Calculated properties

compound, case, functional, remark, result
Pca2_1 HfO2(001) ferroelectric capacitor with IrAl(110) top and bottom electrodes in short circuit, "8 cation planes thick, CsCl-type IrAl strained to fit the film, abrupt single-domain model, polarization counted from cubic fluorite, polarized from bottom to top, with one O moved from the film's outermost layer into the electrode at the bottom interface, one per 79 Å², neutral cell", r2SCAN+rVV10, not checked against measurements, minimum vacancy–oxygen separation after structural relaxation 2.34 Å; minimum vacancy–iridium separation after structural relaxation 2.32 Å; minimum vacancy–hafnium separation after structural relaxation 2.21 Å; minimum vacancy–aluminum separation after structural relaxation 1.47 Å; relaxed d_min(O–Ir) for the moved O 2.06 Å; relaxed d_min(O–Al) for the moved O 1.84 Å
a shorted capacitor of polar (Pca21) HfO2 (001) between O-ended IrO2(100) electrodes, "8 cation planes thick, rutile IrO2 strained to fit the film, abrupt single-domain model, polarization counted from cubic fluorite, polarized from bottom to top, with one O moved from the film's outermost layer into the electrode at the bottom interface, one per 79 Å², neutral cell", r2SCAN+rVV10, not checked against measurements; the electrode is strained by up to 5.1%; the film became distorted at an interface, minimum vacancy–oxygen separation after structural relaxation 1.90 Å; minimum vacancy–hafnium separation after structural relaxation 2.09 Å; distance from the moved O to the nearest O (after relaxation) 1.43 Å; relaxed d_min(O–Ir) for the moved O 1.90 Å
a shorted capacitor of wurtzite AlN (0001) between O-ended IrO2(101) electrodes, "8 cation planes thick, rutile IrO2 strained to fit the film, single domain, polarized from bottom to top, with one N vacancy in the outermost layer at the bottom interface, one per 50 Å², neutral cell", r2SCAN+rVV10, not checked against measurements; an electrode reconstructed, minimum vacancy–oxygen separation after structural relaxation 2.06 Å; minimum vacancy–nitrogen separation after structural relaxation 2.48 Å; minimum vacancy–iridium separation after structural relaxation 1.92 Å; minimum vacancy–aluminum separation after structural relaxation 2.19 Å